compound	case	functional	remark	result
the gas-phase dissociative electron attachment e⁻ + Ti(SiH3)(OMe)3 → Ti(SiH3)(OMe)2⁻ + OCH3	-	PBE0-D3(BJ)//ωB97X-D3(BJ)	not checked against measurements	thermochemical threshold at 0 K 3.28 eV
amorphous In-Ga-Zn-O (In:Ga:Zn = 1:3:2)	Ga atom (bonded to 4 O; 3.73 Å from the defect) at interstitial H (charge -1; as a hydroxyl; nearest metals Ga at 2.4 Å, In at 2.7 Å, In at 2.8 Å, Ga at 3.1 Å and Zn at 3.4 Å)	DFT (r2SCAN)	such values missed their lab check; a learned potential made the glass; metals trap two of the electrons, and in HSE06 such forms are almost never as stable as charge +1	C_Q(⁷¹Ga) 12.2 MHz; asymmetry ηQ of the quadrupole coupling tensor 0.51